Relaxed structures from a DFT study of interstitial O near the interface of amorphous Al2O3 on amorphous InGa3Zn2O8

They can include metastable forms and reference structures, such as a clean host or a free molecule. Learned potentials proposed many of the starting structures, and made any amorphous part.

A periodic cell (Al52Ga30In10O159Zn20, charge +1, net moment 1 μB), relaxed in HSE06:
271
Lattice="11 0 0 0 11 0 0 0 25.3497" pbc="T T T"
Ga 8.37 3.934 0.23
O 7.873 9.372 0.228
O 0.288 9.912 0.29
In 2.535 3.899 0.414
Zn 7.538 0.312 0.7
Zn 3.621 0.684 0.693
O 5.605 7.189 0.687
Ga 5.547 5.239 0.95
Ga 9.59 9.094 0.928
Ga 3.452 7.333 0.984
O 3.691 5.465 1.131
O 8.954 5.489 1.145
O 5.813 3.193 1.207
In 10.983 6.198 1.242
O 1.523 7.722 1.187
O 8.983 2.86 1.612
O 2.993 2.311 1.677
Zn 10.927 2.892 1.675
O 0.359 1.01 1.754
O 3.294 10.125 1.753
Zn 1.454 9.69 1.894
O 8.983 10.549 2.144
O 6.279 0.356 2.192
O 0.749 4.491 2.343
O 9.873 7.801 2.323
Ga 6.044 2.098 2.62
O 5.995 5.518 2.783
Zn 8.305 6.419 2.762
O 3.94 7.818 2.751
Ga 10.293 0.391 3.13
O 7.245 8.007 3.083
Zn 8.664 3.683 3.28
Ga 5.617 7.29 3.32
Ga 2.824 2.024 3.454
Ga 3.861 9.891 3.461
In 7.287 10.009 3.46
O 0.372 9.843 3.585
O 4.651 2.549 3.857
Zn 4.767 4.581 3.889
O 0.944 6.739 3.892
O 7.271 2.447 3.953
Ga 10.706 8.089 3.953
O 2.877 0.368 4.145
Ga 1.258 4.834 4.075
O 9.999 1.826 4.289
O 8.686 5.247 4.308
Zn 2.799 7.145 4.277
O 5.426 9.767 4.397
O 1.756 2.964 4.569
O 3.102 5.219 4.667
O 2.958 8.921 5.004
O 8.596 10.673 4.959
O 5.146 7.22 5.143
Zn 1.599 10.337 5.094
Ga 8.301 1.517 5.214
Ga 5.475 2.462 5.557
O 5.891 4.266 5.615
O 10.013 8.022 5.618
Zn 10.694 2.912 5.839
O 0.513 4.699 5.813
Ga 4.61 8.845 5.952
O 6.642 1.182 6.148
In 7.789 4.986 6.2
Zn 4.785 5.858 6.396
O 8.752 2.861 6.498
In 2.433 3.861 6.496
Zn 10.724 6.335 6.56
O 4.034 2.437 6.729
In 9.075 9.555 6.686
O 0.587 10.303 6.683
O 4.518 10.432 6.982
O 7.059 9.164 7.221
O 0.947 2.468 7.426
O 1.31 7.062 7.44
Ga 6.287 10.813 7.364
O 9.161 5.748 7.468
O 6.286 6.004 7.647
Zn 1.527 0.613 7.699
O 3.615 5.075 7.729
Ga 0.85 8.755 7.744
O 4.196 8.03 7.755
O 8.817 0.241 8.087
Ga 4.42 1.903 8.435
O 10.102 8.825 8.423
In 8 2.199 8.451
Ga 3.84 9.761 8.646
O 6.092 1.138 8.708
Zn 2.84 6.692 8.66
In 6.138 7.814 8.754
O 3.115 0.724 8.864
Ga 5.407 4.815 8.913
O 2.024 9.484 8.912
O 7.086 3.968 9.03
Ga 0.337 2.71 9.177
Zn 8.751 5.088 9.207
O 9.624 3.205 9.52
O 4.455 3.278 9.644
O 5.434 9.669 9.636
O 0.21 0.869 9.707
Ga 9.47 7.875 9.834
Ga 9.55 10.95 9.787
O 1.55 3.916 9.855
O 4.837 6.274 9.951
O 7.74 7.345 9.959
Zn 1.878 0.03 10.317
O 10 6.216 10.38
Zn 6.27 0.212 10.55
O 8.187 1.01 10.582
O 2.047 6.886 10.582
Ga 3.043 3.322 10.808
O 9.741 9.443 10.931
In 0.685 5.373 11.17
O 2.92 9.805 11.334
O 2.415 1.724 11.514
In 9.137 2.626 11.634
Ga 4.409 6.31 11.737
Zn 7.795 6.317 11.67
Ga 2.157 8.261 11.811
O 3.51 4.639 12.026
O 5.323 0.934 12.094
O 10.914 3.59 12.124
O 8.104 4.445 12.072
O 6.036 6.867 12.412
Zn 3.63 0.15 12.506
Ga 9.806 9.04 12.742
O 10.258 1.111 12.8
Ga 1.05 1.526 12.803
O 3.452 7.453 12.915
O 0.603 8.312 12.945
O 8.475 7.773 12.999
O 0.776 5.636 13.272
Ga 6.152 1.805 13.432
O 1.95 0.06 13.548
O 8.004 2.194 13.639
O 5.87 3.611 13.618
Ga 6.696 8.171 13.555
Al 7.656 4.071 13.717
Zn 3.982 4.054 13.767
O 6.611 9.954 13.842
Al 0.201 4.091 13.874
O 1.416 2.802 14.018
Al 0.776 7.057 14.209
O 9.762 10.031 14.299
Ga 9.404 0.985 14.525
O 9.541 4.351 14.61
O 7.396 5.554 14.718
Al 3.745 7.5 14.701
O 4.142 5.678 14.997
O 5.499 1.291 15.131
O 5.662 7.542 15.085
O 3.381 9.287 15.116
O 10.296 7.281 15.189
Al 2.065 10.519 15.185
O 2.111 6.891 15.297
Al 9.012 6.008 15.356
Al 6.486 10.782 15.362
O 3.307 3.417 15.559
Al 5.827 5.691 15.601
O 10.509 2.021 15.745
Al 10.241 9.027 15.652
Al 1.547 2.573 15.815
O 0.881 4.355 15.806
O 8.078 0.423 15.853
Al 2.548 5.177 15.874
O 2.313 0.994 16.087
O 7.965 7.973 16.113
O 0.765 9.689 16.112
Al 4.798 2.631 16.184
Al 9.787 3.544 16.449
O 5.855 4.034 16.423
O 5.732 9.754 16.543
O 8.687 8.937 16.604
Al 4.051 9.41 16.752
O 8.992 5.178 16.918
Al 6.146 8.006 16.922
O 8.132 2.865 16.99
O 6.562 6.235 17.229
O 4.263 7.725 17.195
Al 7.321 4.425 17.39
Al 8.053 1.185 17.475
O 2.693 5.337 17.617
O 4.386 1.924 17.703
O 2.929 10.234 17.679
O 1.618 2.638 17.782
Al 1.21 9.628 17.922
Al 2.745 1.058 17.977
O 10.377 3.483 18.206
Al 3.017 6.981 18.222
O 1.563 7.931 18.236
O 6.63 0.575 18.315
Al 1.337 4.382 18.404
O 10.47 9.145 18.43
O 9.478 0.824 18.471
O 6.841 8.441 18.503
O 1.02 0.299 18.628
Al 0.017 1.854 18.604
O 0.221 5.734 18.593
Al 9.566 5.073 18.992
Al 7.355 6.785 18.981
Al 10.881 7.444 19.022
O 7.619 4.785 19.106
O 9.102 6.867 19.088
Al 5.242 1.528 19.245
Al 6.467 10.027 19.408
Al 9.583 10.299 19.429
O 3.496 0.934 19.72
O 4.798 9.361 19.676
O 3.601 6.787 19.841
O 6.072 2.904 20.141
O 2.01 4.287 20.115
O 6.079 6.424 20.161
O 8.065 10.037 20.209
O 0.579 1.964 20.296
Al 1.079 0.21 20.537
O 5.86 0.459 20.627
Al 6.239 4.684 20.573
O 2.138 9.748 20.582
O 9.903 4.711 20.709
O 0.309 7.466 20.733
Al 5.032 7.841 20.672
Al 3.834 10.437 20.71
Al 3.07 5.515 20.905
O 10.496 10.479 20.879
Al 1.435 3.069 21.294
O 4.484 4.584 21.424
Al 6.695 1.808 21.495
Al 0.17 5.82 21.604
Al 1.818 8.166 21.579
O 6.358 8.628 21.613
O 3.685 8.278 21.89
Al 7.728 9.593 21.899
O 8.365 2.362 21.976
O 1.933 6.275 22
O 7.287 4.875 22.061
Al 8.968 4.223 22.165
O 1.143 0.434 22.319
O 2.798 2.467 22.289
O 0.546 4.028 22.43
O 4.023 10.951 22.49
Al 4.254 3.378 22.688
O 9.206 9.072 22.738
Al 10.729 10.224 22.653
O 7.229 0.126 22.848
O 9.879 6.031 22.808
O 5.735 2.44 22.857
Al 2.61 0.846 23.083
O 0.915 8.861 23.061
Al 6.656 5.792 23.448
O 5.093 6.438 23.372
Al 8.56 1.404 23.48
Al 4.302 7.954 23.489
Al 5.495 10.832 23.515
Al 9.337 7.488 23.562
O 10.051 0.509 23.906
O 9.34 3.747 23.951
O 7.664 7.13 24.038
Al 0.099 3.986 24.095
O 5.479 9.174 24.144
O 4.138 3.489 24.439
O 2.974 8.041 24.643
O 2.178 0.568 24.727
Al 5.788 2.595 24.783
O 6.702 4.605 24.831
Al 1.141 8.406 24.797
O 5.196 0.869 24.909
O 7.597 1.925 24.878
O 0.982 5.17 25.027
O 10.354 7.722 24.997
O 0.592 2.615 25.088
Al 6.66 8.209 25.061
Al 0.469 0.772 25.249

A periodic cell (Al52Ga30In10O159Zn20), relaxed in HSE06:
271
Lattice="11 0 0 0 11 0 0 0 25.3497" pbc="T T T"
Ga 8.373 3.941 0.226
O 7.87 9.367 0.23
O 0.279 9.911 0.285
In 2.529 3.905 0.41
Zn 7.553 0.314 0.713
Zn 3.595 0.689 0.69
O 5.615 7.191 0.723
Ga 9.586 9.088 0.93
Ga 5.54 5.239 0.95
Ga 3.442 7.338 0.987
O 3.684 5.47 1.128
O 8.954 5.491 1.148
O 5.792 3.19 1.203
In 10.981 6.196 1.241
O 1.515 7.724 1.183
O 8.98 2.858 1.6
O 0.343 1.003 1.748
O 2.972 2.313 1.677
Zn 10.927 2.888 1.668
O 3.283 10.123 1.747
Zn 1.44 9.7 1.896
O 8.979 10.547 2.144
O 6.279 0.355 2.191
O 0.747 4.488 2.34
O 9.872 7.801 2.324
Ga 6.04 2.099 2.618
O 5.986 5.513 2.787
Zn 8.303 6.413 2.773
O 3.928 7.82 2.754
Ga 10.284 0.39 3.141
O 7.245 8.002 3.099
Zn 8.678 3.667 3.284
Ga 5.61 7.29 3.315
Ga 2.822 2.026 3.459
Ga 3.848 9.882 3.458
In 7.282 10.008 3.47
O 0.37 9.845 3.591
O 7.275 2.444 3.941
O 4.648 2.545 3.858
Zn 4.768 4.581 3.907
O 0.944 6.737 3.883
Ga 10.706 8.088 3.957
O 2.865 0.364 4.135
Ga 1.257 4.828 4.078
O 9.994 1.84 4.286
O 8.682 5.236 4.307
Zn 2.797 7.142 4.295
O 5.417 9.756 4.387
O 1.754 2.964 4.573
O 3.096 5.216 4.667
O 8.614 10.674 4.949
O 2.951 8.923 5.01
O 5.131 7.215 5.142
Zn 1.598 10.347 5.116
Ga 8.293 1.514 5.215
Ga 5.465 2.455 5.566
O 5.889 4.259 5.621
O 10.004 8.017 5.616
O 0.51 4.701 5.814
Zn 10.682 2.917 5.869
Ga 4.608 8.844 5.96
O 6.628 1.157 6.118
In 7.787 4.977 6.207
Zn 4.783 5.864 6.414
O 8.739 2.851 6.501
In 2.424 3.865 6.517
Zn 10.727 6.341 6.577
O 4.03 2.445 6.735
In 9.09 9.562 6.697
O 0.57 10.299 6.69
O 4.519 10.435 6.976
O 7.067 9.171 7.217
O 0.945 2.478 7.442
O 1.325 7.068 7.436
Ga 6.285 10.813 7.378
O 9.172 5.718 7.461
O 3.606 5.089 7.736
O 6.287 6.009 7.652
Zn 1.475 0.602 7.769
O 4.202 8.038 7.769
Ga 0.848 8.752 7.764
O 8.846 0.249 8.087
Ga 4.423 1.918 8.445
O 10.1 8.805 8.426
In 8.021 2.208 8.481
Ga 3.842 9.777 8.648
O 6.104 1.161 8.696
Zn 2.841 6.695 8.694
In 6.151 7.821 8.771
O 3.133 0.729 8.872
Ga 5.429 4.83 8.943
O 2.022 9.517 8.905
O 7.104 3.984 9.045
Ga 0.36 2.746 9.211
Zn 8.758 5.121 9.228
O 9.637 3.215 9.524
O 4.471 3.296 9.646
O 5.458 9.699 9.611
O 0.248 0.88 9.691
O 1.589 3.957 9.844
Ga 9.578 10.967 9.792
O 7.759 7.321 9.949
Ga 9.48 7.901 9.883
O 4.855 6.29 9.977
Zn 1.921 0.045 10.359
O 10.027 6.23 10.366
Zn 6.272 0.234 10.564
O 8.197 1.023 10.561
O 2.041 6.918 10.593
Ga 3.064 3.349 10.824
O 9.796 9.478 10.936
In 0.701 5.405 11.191
O 2.959 9.79 11.342
O 2.433 1.746 11.506
In 9.144 2.622 11.658
Zn 7.838 6.316 11.719
Ga 4.479 6.339 11.787
Ga 2.186 8.256 11.873
O 3.557 4.656 12.039
O 5.298 0.992 12.071
O 10.968 3.571 12.051
O 8.152 4.442 12.116
O 6.098 6.9 12.441
Zn 3.658 0.12 12.551
O 10.285 1.111 12.786
Ga 1.068 1.545 12.786
Ga 9.862 9.094 12.775
O 8.521 7.835 12.908
O 3.479 7.437 12.952
O 0.627 8.328 12.983
O 0.646 5.66 13.297
Ga 6.167 1.838 13.407
O 1.94 0.061 13.523
O 8.011 2.108 13.597
Ga 6.795 8.214 13.61
O 5.954 3.641 13.676
Al 0.133 4.07 13.818
Zn 4.068 4.089 13.775
Al 7.795 4.067 13.804
O 6.563 10.013 13.785
O 1.369 2.811 14.027
Al 0.692 7.075 14.281
O 9.715 10.065 14.327
Ga 9.434 0.982 14.538
O 9.518 4.035 14.568
O 7.453 5.568 14.764
Al 3.73 7.482 14.78
O 4.162 5.67 15.014
O 5.516 1.342 15.119
O 5.674 7.577 15.07
O 3.336 9.284 15.086
Al 1.966 10.46 15.154
O 2.083 6.818 15.278
O 10.294 7.309 15.298
Al 6.496 10.831 15.311
O 3.297 3.405 15.534
Al 5.844 5.757 15.607
Al 8.739 6.477 15.655
O 10.558 1.924 15.849
Al 1.499 2.513 15.807
O 8.104 8.179 15.778
Al 9.855 9.036 15.787
O 8.086 0.397 15.875
O 0.831 4.298 15.872
Al 2.526 5.133 15.86
O 2.289 0.937 16.064
O 0.649 9.646 16.088
Al 4.818 2.683 16.168
Al 9.872 3.593 16.359
O 5.846 4.11 16.483
O 5.749 9.797 16.498
Al 6.553 8.178 16.695
Al 4.087 9.351 16.698
O 8.174 2.887 16.944
O 9.05 5.207 16.893
O 4.114 7.654 17.043
O 6.737 6.351 17.145
Al 7.387 4.436 17.334
Al 8.081 1.218 17.453
O 9.386 9.354 17.531
O 2.649 5.31 17.605
O 4.398 1.932 17.667
O 2.983 10.201 17.658
O 1.642 2.59 17.773
Al 1.265 9.645 17.792
Al 2.768 1.036 17.924
O 10.424 3.503 18.186
Al 2.951 6.975 18.16
O 6.652 0.615 18.316
O 1.483 7.957 18.253
Al 1.306 4.337 18.365
O 6.883 8.51 18.421
O 10.444 9.202 18.504
O 1.017 0.252 18.596
O 9.454 0.926 18.551
Al 0.041 1.849 18.55
O 0.243 5.717 18.659
Al 7.352 6.836 18.898
Al 9.562 5.062 18.958
O 9.114 6.886 19.043
Al 10.889 7.391 19.05
O 7.622 4.802 19.062
Al 5.24 1.56 19.212
Al 6.465 10.056 19.333
Al 9.486 10.419 19.471
O 3.497 0.942 19.678
O 4.831 9.363 19.688
O 3.564 6.801 19.786
O 6.063 2.932 20.123
O 2.014 4.25 20.085
O 6.073 6.449 20.079
O 8.004 10.048 20.249
O 0.594 1.938 20.261
Al 1.083 0.189 20.507
Al 6.248 4.716 20.522
O 5.822 0.488 20.615
O 2.175 9.755 20.604
O 9.867 4.72 20.696
Al 5.015 7.833 20.651
Al 3.868 10.479 20.686
Al 3.05 5.509 20.84
O 0.28 7.501 20.751
O 10.49 10.464 20.863
Al 1.432 3.05 21.267
O 4.48 4.618 21.402
Al 6.658 1.837 21.477
Al 0.149 5.812 21.582
Al 1.826 8.163 21.574
O 6.335 8.543 21.675
O 1.909 6.253 21.949
O 3.681 8.211 21.891
Al 7.678 9.554 21.925
O 8.336 2.348 21.977
O 7.274 4.891 22.037
Al 8.95 4.217 22.154
O 1.128 0.435 22.3
O 2.799 2.468 22.276
O 0.523 4.003 22.404
O 4.017 10.94 22.488
Al 10.721 10.217 22.64
Al 4.242 3.412 22.674
O 9.19 9.065 22.732
O 9.879 6.031 22.804
O 7.195 0.094 22.864
O 5.721 2.465 22.85
Al 2.598 0.843 23.066
O 0.913 8.86 23.058
Al 6.655 5.785 23.448
O 5.082 6.402 23.448
Al 8.521 1.365 23.468
Al 4.307 7.93 23.488
Al 5.471 10.818 23.535
Al 9.334 7.483 23.559
O 10.031 0.496 23.893
O 9.326 3.761 23.941
O 7.663 7.12 24.048
Al 0.088 3.98 24.075
O 5.462 9.162 24.168
O 4.123 3.502 24.43
O 2.969 8.034 24.639
O 2.162 0.568 24.713
Al 5.772 2.599 24.776
O 6.704 4.595 24.832
Al 1.137 8.406 24.794
O 5.164 0.879 24.903
O 7.582 1.909 24.872
O 0.972 5.162 25.015
O 10.352 7.718 24.995
O 0.57 2.608 25.076
Al 6.656 8.199 25.072
Al 0.453 0.769 25.238

A periodic cell (Al52Ga30In10O159Zn20), relaxed in HSE06:
271
Lattice="11 0 0 0 11 0 0 0 25.3497" pbc="T T T"
Ga 8.37 3.929 0.223
O 7.866 9.354 0.234
O 0.28 9.898 0.279
In 2.526 3.897 0.407
Zn 7.548 0.3 0.701
Zn 3.599 0.688 0.69
O 5.616 7.187 0.726
Ga 5.54 5.229 0.941
Ga 9.586 9.078 0.928
Ga 3.443 7.329 0.98
O 3.686 5.462 1.126
O 8.953 5.481 1.147
O 5.795 3.178 1.2
In 10.979 6.188 1.242
O 1.516 7.714 1.18
O 8.981 2.849 1.598
O 0.347 0.994 1.741
O 2.975 2.311 1.678
Zn 10.928 2.879 1.663
O 3.288 10.123 1.748
Zn 1.446 9.693 1.885
O 8.986 10.537 2.143
O 6.287 0.344 2.189
O 0.744 4.48 2.341
O 9.879 7.793 2.33
Ga 6.052 2.087 2.612
O 3.934 7.819 2.744
O 5.998 5.503 2.775
Zn 8.31 6.409 2.768
Ga 10.295 0.38 3.135
O 7.253 7.997 3.098
Zn 8.678 3.668 3.274
Ga 5.618 7.282 3.289
Ga 2.83 2.019 3.458
Ga 3.857 9.881 3.455
In 7.294 10.001 3.468
O 0.382 9.839 3.59
O 7.286 2.432 3.938
O 4.66 2.534 3.853
Zn 4.782 4.569 3.895
O 0.963 6.733 3.882
Ga 10.723 8.08 3.958
O 2.876 0.36 4.14
Ga 1.268 4.826 4.071
O 10.012 1.828 4.285
O 8.697 5.233 4.301
Zn 2.818 7.135 4.285
O 5.427 9.76 4.385
O 1.762 2.958 4.571
O 3.112 5.206 4.654
O 2.964 8.915 5.007
O 8.628 10.664 4.951
O 5.141 7.211 5.121
Zn 1.609 10.334 5.113
Ga 8.314 1.509 5.21
Ga 5.488 2.446 5.556
O 5.912 4.25 5.609
O 10.051 8.019 5.632
O 0.532 4.705 5.812
Zn 10.702 2.921 5.856
Ga 4.624 8.84 5.947
O 6.653 1.155 6.119
In 7.81 4.976 6.2
Zn 4.812 5.856 6.39
O 8.759 2.851 6.493
In 2.448 3.86 6.5
Zn 10.764 6.338 6.594
O 4.049 2.431 6.724
In 9.122 9.563 6.701
O 0.61 10.288 6.707
O 4.548 10.43 6.974
O 7.102 9.165 7.228
O 0.965 2.488 7.438
Ga 6.315 10.807 7.371
O 9.194 5.72 7.453
O 1.346 7.051 7.5
O 6.315 6.002 7.63
O 3.641 5.073 7.713
O 4.234 8.035 7.747
Zn 1.489 0.618 7.759
Ga 0.878 8.747 7.789
O 8.862 0.254 8.086
Ga 4.437 1.906 8.432
O 10.126 8.825 8.443
In 8.037 2.214 8.47
Ga 3.87 9.766 8.64
O 6.119 1.155 8.69
Zn 2.909 6.688 8.691
In 6.177 7.808 8.758
O 3.145 0.713 8.858
Ga 5.446 4.819 8.919
O 2.063 9.471 8.946
O 7.126 3.988 9.049
Ga 0.382 2.756 9.205
Zn 8.787 5.149 9.227
O 9.659 3.229 9.511
O 4.487 3.285 9.636
O 5.48 9.683 9.618
O 0.269 0.879 9.675
Ga 9.591 10.972 9.798
O 1.607 3.963 9.851
O 4.84 6.284 9.923
O 7.794 7.255 9.925
Ga 9.502 7.897 9.886
Zn 1.94 0.034 10.349
O 10.133 6.252 10.323
Zn 6.287 0.243 10.549
O 8.213 1.045 10.553
O 2.232 6.886 10.723
Ga 3.083 3.34 10.815
O 9.753 9.472 10.948
In 0.758 5.421 11.226
O 2.97 9.806 11.374
O 2.462 1.738 11.495
In 9.163 2.669 11.619
Zn 7.735 6.312 11.705
Ga 4.297 6.384 11.709
O 5.316 1.026 12.047
O 3.526 4.647 12.044
Ga 2.179 8.307 11.963
O 10.971 3.613 12.064
O 8.158 4.473 12.111
O 5.973 6.887 12.364
Zn 3.691 0.132 12.565
O 10.335 1.114 12.683
Ga 1.115 1.547 12.777
Ga 9.79 9.068 12.79
O 8.408 7.847 12.912
O 3.456 7.474 13.037
O 0.579 8.342 12.992
O 0.64 5.687 13.331
Ga 6.186 1.88 13.373
O 1.966 0.069 13.544
Ga 6.643 8.18 13.521
O 8.036 2.102 13.567
O 5.988 3.671 13.672
O 6.377 9.968 13.732
Al 0.135 4.089 13.84
Al 7.813 4.116 13.804
Zn 4.109 4.151 13.78
O 1.355 2.809 14.028
Al 0.667 7.106 14.32
O 9.617 10.097 14.294
Ga 9.507 1.021 14.393
O 9.506 4.032 14.572
O 7.464 5.613 14.771
Al 3.715 7.494 14.864
O 5.469 1.355 15.068
O 4.168 5.684 15.056
O 5.704 7.587 15.094
O 3.317 9.3 15.142
Al 1.953 10.477 15.187
Al 6.263 10.774 15.24
O 2.058 6.817 15.312
O 10.264 7.377 15.305
O 3.287 3.422 15.527
Al 5.858 5.762 15.638
O 7.942 0.419 15.726
Al 8.751 6.498 15.71
O 10.513 1.899 15.787
Al 1.493 2.519 15.812
O 0.807 4.286 15.865
Al 2.51 5.132 15.869
Al 9.767 9.161 15.867
O 8.172 8.177 16.011
O 2.286 0.96 16.071
O 0.565 9.719 16.056
Al 4.787 2.679 16.174
Al 9.842 3.552 16.364
O 5.861 4.078 16.466
O 5.688 9.79 16.534
Al 6.543 8.184 16.741
O 8.703 10.603 16.672
Al 4.019 9.345 16.786
O 9.008 5.163 16.899
O 8.174 2.801 16.976
O 4.069 7.634 17.032
O 6.685 6.345 17.18
Al 7.378 4.361 17.361
Al 8.121 1.15 17.583
O 2.615 5.299 17.612
O 4.376 1.909 17.661
O 2.861 10.194 17.667
O 1.607 2.586 17.788
Al 1.083 9.638 17.799
Al 2.72 1.023 17.94
O 10.407 3.496 18.192
Al 2.885 6.973 18.156
O 1.441 7.965 18.224
O 6.624 0.6 18.334
O 10.284 9.158 18.301
Al 1.256 4.352 18.369
O 6.88 8.513 18.459
O 0.953 0.252 18.632
Al 0.016 1.857 18.641
O 0.192 5.748 18.629
O 9.444 0.959 18.738
Al 7.307 6.816 18.912
Al 9.538 5.068 18.966
Al 10.804 7.465 18.991
O 7.586 4.76 19.076
O 9.051 6.855 19.069
Al 5.218 1.538 19.213
Al 6.462 10.046 19.386
Al 9.552 10.315 19.448
O 4.795 9.361 19.649
O 3.481 0.933 19.68
O 3.534 6.804 19.77
O 6.035 2.906 20.134
O 1.98 4.265 20.084
O 6.037 6.429 20.092
O 8.033 10.052 20.244
O 0.606 1.929 20.319
Al 1.073 0.17 20.533
Al 6.224 4.693 20.527
O 5.804 0.461 20.627
Al 4.987 7.832 20.626
O 2.174 9.751 20.621
O 9.86 4.7 20.691
O 0.253 7.501 20.709
Al 3.856 10.469 20.687
Al 3.03 5.516 20.833
O 10.515 10.385 20.872
Al 1.436 3.067 21.286
O 4.452 4.609 21.402
Al 6.654 1.815 21.481
Al 0.126 5.829 21.548
Al 1.799 8.156 21.549
O 6.32 8.581 21.615
O 1.885 6.264 21.935
O 3.673 8.196 21.88
Al 7.686 9.556 21.908
O 8.328 2.346 21.981
O 7.261 4.878 22.035
Al 8.943 4.211 22.152
O 1.113 0.408 22.33
O 2.792 2.458 22.287
O 0.521 4.016 22.41
O 4.008 10.93 22.492
Al 10.714 10.189 22.649
Al 4.235 3.401 22.676
O 9.175 9.057 22.747
O 9.862 6.03 22.785
O 7.192 0.095 22.856
O 5.713 2.454 22.851
Al 2.589 0.83 23.072
O 0.897 8.827 23.057
Al 6.65 5.773 23.444
O 5.08 6.398 23.449
Al 8.52 1.36 23.466
Al 4.297 7.922 23.477
Al 5.468 10.808 23.526
Al 9.327 7.473 23.559
O 10.021 0.484 23.902
O 9.323 3.764 23.942
O 7.654 7.111 24.041
Al 0.086 3.982 24.075
O 5.465 9.149 24.148
O 4.124 3.494 24.433
O 2.969 8.029 24.637
O 2.163 0.565 24.723
Al 5.772 2.587 24.773
O 6.702 4.588 24.83
Al 1.134 8.388 24.789
O 5.171 0.864 24.903
O 7.582 1.904 24.87
O 0.973 5.16 25.018
O 10.343 7.704 24.999
O 0.568 2.606 25.073
Al 6.652 8.19 25.065
Al 0.449 0.761 25.23
